DFT results

AsIn$_{2}$P (R3m); MACE-MPA-0 (machine-learned potential); K$_{0}$: 60 GPa
As$_{2}$Ga$_{6}$PSb$_{3}$ (Pm), at the lattice parameters of In$_{6}$PAs$_{2}$Sb$_{3}$; PBEsol; K$_{0}$: 18 GPa
HfZrN2 (P3m1); PET-OMat-S (machine-learned potential); K$_{0}$: 243 GPa
AsLi$_{2}$O$_{6}$Ta (P4/m); PBE; K$_{0}$: 163 GPa
CMoNTi (R3m); MACE-MPA-0 (machine-learned potential); K$_{0}$: 253 GPa
MoNb$_{2}$W (Cmm2); PET-MAD-S 1.6 (machine-learned potential); K$_{0}$: 154 GPa
NbO$_{6}$ScSr$_{2}$ (Amm2); MACE-MPA-0 (machine-learned potential); K$_{0}$: 123 GPa
LaYTe3 (P3m1); MACE-MPA-0 (machine-learned potential); K$_{0}$: 40 GPa
AlHfN$_{3}$Zr (P3m1); SevenNet-l3i5 (machine-learned potential); K$_{0}$: 263 GPa
AlIn$_{2}$PSb$_{2}$ (I$\bar{4}$m2), at the lattice parameters of In$_{2}$AlAsSb$_{2}$; PET-MAD-S 1.6 (machine-learned potential); K$_{0}$: 44 GPa
FePd (iron palladium) (Pm$\bar{3}$m); EAM (force field) (remark: not the ground state); K$_{0}$: 170 GPa
GeSi (P$\bar{3}$m1); PET-MAD-S 1.6 (machine-learned potential); K$_{0}$: 77 GPa